a single Sb adatom on bare wurtzite ZnO(10-10), unreacted with the surface | rev-vdW-DF2 (remark: the same calculation in r2SCAN+rVV10 missed its lab check) | adsorption energy relative to the isolated gas-phase atom (positive = exothermic): 1.92 eV
wurtzite GaN [P63mc], Mn on Ga's site next to a vacancy of N, charge 0, spin 5/2, about Cs symmetry, nucleus: Ga with 4 N at 1.91 to 1.95 Å, 3.16 Å from the atom with the most spin | HSE06 hybrid DFT (remark: the isotropic part lacks core polarization) | Fermi contact term for ⁶⁹Ga: 10.1 MHz | b(⁶⁹Ga) (axial hf term, A∥ = a + 2b): 0.65 MHz
aqueous oxidation of the Si-Ge bond of SiH2-Ge on an edge of a ten-atom cage cut from silicon and capped with H, as on a (100) face, with Si elsewhere (a cluster model of SiGe) by peracetic acid, +3 explicit H2O, 1 M etchant, 1-step oxidation | r2SCAN-D4/SMD//B3LYP-D4 (remark: this method missed its lab check; a structure keeps a stray imaginary mode; ωB97M-V's barriers for Ge and SiGe are far above those from measured etch rates) | largest free energy barrier at 25 °C measured from the reactants or any preceding minimum: 73.9 kJ/mol | log10 of the Eyring rate constant per bond (s⁻¹) at 25 °C and 1 M etchant: -0.2
V_O near the HfO2/Ge(001) interface, 2.4 Å into the amorphous HfO2 from interface 1, the upper (001) face of Ge against HfO2, total charge +1, reaction: H in the O vacancy → the vacancy + H on a nearby anion | HSE06 + transition-state theory with a kT/h prefactor (remark: one path at one site in one model; more than one step, with one saddle converged; not checked against measurements) | log10 of the ZPE-corrected forward rate constant in s⁻¹ at 125 °C: -15.4 | log10 of the ZPE-corrected forward rate constant in s⁻¹ at 400 °C: -3.6
trigonal Te, Br at a substitutional site, chemical potentials referenced to the elemental phases | HSE06 hybrid DFT (remark: an unsure finite-size correction; not checked against measurements) | formation energy ΔEf with the Fermi level at the center of the bandgap: 0.16 eV
the aqueous cleavage of the Si-O bond of Si(OSi(OH)3)F2-OSi(OH)3 (a cluster model of SiO2) by HF2⁻, 3 further explicit waters, etchant at 1 mol/L, associative path | r2SCAN-D4/SMD//B3LYP-D4 (remark: this method missed its lab check; in ωB97M-V/SMD it lies below a neighboring minimum, so is no barrier from that side) | G(TS3, H transfer) − G(isolated reactants) at 25 °C: -20.1 kJ/mol
wurtzite AlN [P63mc], C on N's site next to O on N's site, charge -1, spin 1/2, about Cs symmetry, nucleus: Al with 4 N at 1.89 to 1.93 Å, 2.94 Å from the atom with the most spin | HSE06 hybrid DFT (remark: this charge is never the stable one; the isotropic part lacks core polarization) | smallest-magnitude principal value of the ²⁷Al hyperfine tensor: -3.54 MHz | aluminum-27 A-tensor principal value ranked second by magnitude: -12.9 MHz | largest-magnitude principal value of the ²⁷Al hyperfine tensor: -13.1 MHz
substitutional Os on the Pd site in a freestanding pentagonal PdSe2 monolayer | HSE06 hybrid DFT (remark: such values missed their lab check) | transition level ε(0/1+) measured from the VBM: -0.03 eV | transition level ε(0/1+) measured down from the CBM: 2.24 eV | ε(+1/0) vs. vacuum: -6.00 eV | transition level ε(1-/0) measured from the VBM: 1.75 eV | transition level ε(1-/0) measured down from the CBM: 0.47 eV | ε(0/-1) vs. vacuum: -4.23 eV
4H-SiC, substitutional Sc on the Si site next to substitutional Mg on the Si site, most stable geometry for each charge state | r2SCAN meta-GGA (remark: the spin is unsure; not checked against measurements) | relaxation volume (charge state +1, electron reservoir at the VBM): 16.8 Å³ | defect relaxation volume in charge state +1 at EF = E_CBM: 17.1 Å³ | strain derivative of the defect formation energy, dE_f/dε, for biaxial tension in the (001) plane, q = +1, EF at the VBM: -533 meV/% | rate of change of the formation energy with uniaxial-stress tensile strain along [100], q = +1, Fermi energy at the valence band edge, lowest value over orientations: -218 meV/% | upper limit over orientations of the formation energy vs. tensile strain slope, uniaxial stress along [100], charge +1, Fermi energy at the valence band edge: -211 meV/%
a free-standing (001) film of 6 cation layers cut from α-PbO2-type (Pbcn) TiO2, indexed on a 4.5 × 5.5 × 4.9 Å cell, 2×1 cell, with 2 HF taken up on each face per 50 Å² cell | r2SCAN+rVV10 (remark: not checked against measurements; sensitive to the arrangement of H; the k-mesh can miss a band edge) | electron affinity E_vac − EC (bulk EC, avg. of both faces): 4.97 eV
amorphous 5:1:3 indium-gallium-zinc oxide, Zn atom (bonded to 5 O; to 4 O without the defect; 2.56 Å from the defect) at interstitial H (charge -1; as a hydroxyl; nearest metals Zn at 2.6 Å, Zn at 2.6 Å, In at 2.6 Å, In at 2.6 Å and Ga at 2.7 Å) | r2SCAN meta-GGA (remark: such values missed their lab check; a learned potential made the glass; metals trap two of the electrons, and in HSE06 such forms are almost never as stable as charge +1; includes a lasting rearrangement of the glass) | QCC C_Q for Zn-67: 11.6 MHz | asymmetry parameter of the nuclear quadrupole interaction: 0.82
zinc-blende GaAs [F-43m], H interstitial defect next to substitutional B on the Ga site, charge -1, C3v symmetry, local vibrational mode: the 3rd highest of 4, 2-fold degenerate | r2SCAN meta-GGA | kinetic energy distribution (KED) fraction for the B atom in the defect: 0.91 | highest single-atom kinetic energy fraction of the mode among 3 As neighbors at 2.14 Å from the defect B atom: 0.02 | KE(As)/KE(mode) for As at 2.14 Å from defect B (2nd highest ratio of 3 such atoms): 0.02 | proportion of the vibrational mode's kinetic energy carried by an As neighbour 2.14 Å away from the B of the defect (3rd greatest share of 3 such neighbours): 0.02
substitutional Co on Mo sites at the (114)[1-10] symmetric tilt grain boundary of C11b-MoSi2, substitutional at the most compressed Mo site, one solute per 0.81 nm² | r2SCAN meta-GGA (remark: not checked against measurements) | segregation energy relative to a substitutional site in bulk MoSi2 (negative = favorable segregation): -0.11 eV
pristine tantalum (110) substrate, C atom (in CO; bonded to O, and to 4 Ta of the surface) of reacted W(CO)6 (split into C5O5W (on Ta) and CO (on Ta)), coverage 0.81 × 10¹⁴ cm⁻² | r2SCAN on r2SCAN+rVV10 geometries (remark: other products may be lower) | Bader effective charge of carbon in the ground state: -0.42 e | net Bader charge of the core-ionized carbon atom, core-hole charge included: -0.83 e | gain in QTAIM electron population of the adsorbate due to the core hole (exaggerates the charge transfer): 1.01
clean α-Al2O3(0001), surface Al atom (bonded to 5 O; 0.7 Å below the adsorbate-free surface's top heavy atom) beside intact adsorbed SnCl4, coverage 0.73 × 10¹⁴ cm⁻² | HSE06 ΔSCF on r2SCAN+rVV10 geometries (remark: its lab check passed, but had no case like this; partly dissociated, with a bond stretched by over 18%; its calibration, in a metal, may not carry over; at best metastable, as a reacted form is lower) | Al 2p3/2 core ionization energy (relative to the vacuum level of the surface with no adsorbate, calibrated using one experimental peak): 78.42 eV
reaction Hf(HN(CH3)2)(N(CH3)2)2CpN* → Hf(N(CH3)2)2CpN* + HN(CH3)2* on Hf/N-terminated HfN(100) | RPBE//rev-vdW-DF2 (remark: the barrier may be far too high, as the path may not begin at the reactant's lowest pose) | energy barrier for the surface reaction from the adsorbed initial state: 0.07 eV
cubic ordered ZnSe0.25S0.75 [P-43m], substitutional B on the S site, ordered alloy | r2SCAN with HSE06 band edges (remark: such peaks were too low in GaN) | photoluminescence peak energy for radiative recombination of a conduction-band electron with the defect in charge state 0: 1.37 eV
dissociation of adsorbed SiBr3N(CH3)2 to adsorbed N(CH3)2 and SiBr3 on Si-terminated HfSi(210) (lattice constants b < c < a) | RPBE//rev-vdW-DF2 (remark: the path may rise further; a lower path, on which other bonds change too, may exist; only an estimate, as no saddle converged) | ETS − E(gas-phase reactant): 0.98 eV
TaH2I3 + AlH3 → TaH3I2 + AlH2I TS (ligand exchange, gas phase), singlet PES | ωB97X-D3(BJ) | length of the breaking Ta–I bond: 2.68 Å | Ta–I Mayer BO (bond being broken): 1.03 | length of the breaking Al–H bond: 1.72 Å | Al–H Mayer BO (bond being broken): 0.39 | bond-forming Ta···H distance: 1.87 Å | MBO of the forming Ta–H bond: 0.51
V_O near the HfSiO4/Si(001) interface, HfSiO4/Si(001) interface 1 (upper Si face), 4.0 Å into the a-HfSiO4, site coordinated by 2 Hf and 1 Si | TASK (remark: one site in one model; includes a wider rearrangement of the stack; a nearby site is lower; a lower state of another sort isn't counted; the defect moves or rebonds away from this site; not converged with the cell's size; a lower structure may be missing; the same calculation in HSE06 missed its lab check) | U_eff = E(q+1) + E(q−1) − 2E(q) at q = +1: 1.04 eV
cyclo[C(CHCH)CHCHCHCH] adsorbed on Rh(100) | r2SCAN+rVV10//rev-vdW-DF2 (remark: the same calculation in rev-vdW-DF2 missed its lab check) | E_f (vs. CH4(g), H2(g)): 5.58 eV
reaction SiH3Cl* → SiH3* + Cl* on Si-terminated TaSi2(10-12) precovered with 7.9 CH3 per nm², surface cell area 1.53 nm² | r2SCAN+rVV10//rev-vdW-DF2 (remark: the same calculation in rev-vdW-DF2 missed its lab check on clean surfaces' barriers; the surface itself rearranges; the layer has a lower arrangement that the search missed; the barrier may be far too high, as the path may not begin at the reactant's lowest pose; the saddle has no imaginary mode on a rigid slab; further bonds break past the saddle) | reverse activation barrier from the separately adsorbed products: 1.96 eV
the gas-phase abstraction Zn(C2H5)2 + O → Zn(C2H4)(C2H5) + OH | PBE0-D3(BJ)//ωB97X-D3(BJ) (remark: the same calculation in ωB97M-V missed its lab check on activation energies; the saddle lies below the separated products) | enthalpic barrier at 298 K from infinitely separated reactants along the triplet reaction path: -113.7 kJ/mol
borophosphosilicate glass with three B and two P to 14 Si (modelled as Si28B6P4O75), reaction P-O + CH3OH → P-OCH3 + H-O of one molecule with one P-O bond, at one 1.56 Å bond picked for a low transition state, with the attacked P bonded to 4 O, and the leaving O to 1 P and 1 Si at an angle of 147° to the bond | PBE0-D3(BJ) on r2SCAN+rVV10 geometries (remark: not checked against measurements; the glass is a bond-switching model) | pre-reactive complex energy relative to the separated reactants (free molecule and empty glass): -0.54 eV
RhF6 adsorbed on Si-terminated MnP-type RhSi(011) (axes b < a < c) precovered with 7.6 CH3 per nm², surface cell area 1.58 nm² | rev-vdW-DF2 (remark: this method missed its lab check on clean surfaces; the layer rearranges into a higher form than its reference, and a lower one may exist; the search may have missed a lower arrangement of the layer) | adsorption energy E_ads (negative = bound): -4.78 eV
the aqueous half-reaction [TiF2(OH)3(H2O)]⁻ + e⁻ ⇌ [TiF2(OH)3(H2O)]²⁻ | ωB97M-V/SMD//B3LYP-D4 with no outer waters and a literature proton hydration energy (remark: this method missed its lab check; the method's mean absolute error on like measurements is 0.49 V) | standard potential E° vs. SHE: -1.37 V
hydroxylated h-La2O3(0001) with 10.0 OH nm⁻², Hf atom (in C7H11HfN; bonded to N and 5 C, and to 2 O of the surface) of the adsorbed product of the step O-H* + O-Hf(C5H5)(NMe2)2* → (O)2Hf(C5H5)(NMe2)* + HNMe2 (earlier: HfCp(NMe2)3 binds at O-H and loses NMe2 as HNMe2), coverage 0.83 × 10¹⁴ cm⁻² | r2SCAN+rVV10 (remark: one of several forms of this termination; the surface is metastable, as it has a lower form; the product may have lower forms) | interatomic distance between bonded Hf and N atoms: 2.12 Å | d_min(Hf–C): 2.55 Å | length of the longest hafnium–carbon bond: 2.62 Å | closest Hf–O contact distance to the surface: 1.90 Å | maximum bond length r_max(Hf–O_surf): 1.93 Å | height relative to the topmost heavy atom of the surface before adsorption: 1.2 Å
hydroxylated m-ZrO2(001) (7.5 bridging OH/nm²) after adsorption of 3.7 HF/nm², 1.07 nm² surface cell | r2SCAN+rVV10 (remark: from a provisional projection) | initial mean ICOHP of intact O–Zr backbonds, surface O later bonded to 1 added H: -6.25 eV | final-state average ICOHP of the unbroken back bonds to Zr of surface O atoms having 1 added H neighbours: -4.02 eV
amorphous In-Ga-Zn oxide (In:Ga:Zn = 3:1:2), O atom (bonded to 1 In and 2 Ga; 2.78 Å from the defect) at interstitial H (charge +1; as a hydroxyl; nearest metals Zn at 2.4 Å, Zn at 2.5 Å, Zn at 2.7 Å, Zn at 2.8 Å and Ga at 3.1 Å) | r2SCAN meta-GGA (remark: not checked against measurements; a learned potential made the glass; without the cell's charged background, about 0.2 eV higher per unit of positive charge; with the core hole its sign may differ) | initial-state contribution to the O 1s binding energy shift from the average over O atoms in the defect-free film: 0.23 eV | initial-state O 1s core-level binding energy shift relative to the same atom in the defect-free structure: 0.12 eV
the reaction Al(acac)I2* → Al(acac)I* + I* on Al/Ir-terminated IrAl(110), acac: acetylacetonate | harmonic transition-state theory on optB88-vdW//rev-vdW-DF2 (remark: the same calculation in rev-vdW-DF2 missed its lab check on barriers) | log10(kf/s⁻¹) at 200 °C: 11.3 | log10(kf/s⁻¹) at 300 °C: 11.5 | log10(kf/s⁻¹) at 400 °C: 11.7 | log10 kb (s⁻¹ per site, unit coverages) at 300 °C: 4.9 | log10 of the probability of reaction per surface impingement from the gas at 300 °C: 0.0
amorphous Al2O3 film on amorphous InGaZn4O7, O atom (bonded to 3 Zn at 1.97 to 2.10 Å and 1 In at 2.10 Å; 2.9 Å from the defect's centre; 2.9 Å into the amorphous InGaZn4O7 from the interface) at an O vacancy with added N (charge -1; 2.1 Å into the amorphous InGaZn4O7 from the interface) in a stack | HSE06 ΔSCF (remark: atoms' shifts narrowly missed their lab check; one small model of the interface) | defect-induced shift in the O 1s binding energy of the same atom: -0.68 eV
monoclinic HfO2 [P21/c], substitutional La on the Hf site next to substitutional F on the O site, charge +1, spin 1/2, on the O site with 3 Hf at a mean 2.08 Å, about C1 symmetry, nucleus: Hf with 7 O at 2.02 to 2.46 Å, 2.04 Å from the atom with the most spin | HSE06 hybrid DFT (remark: the isotropic part lacks core polarization) | hafnium-177 hyperfine interaction tensor eigenvalue closest to zero: -21.5 MHz | hafnium-177 hyperfine interaction tensor eigenvalue with the middle absolute value: -22.5 MHz | largest-magnitude principal value of the ¹⁷⁷Hf hyperfine tensor: -25.0 MHz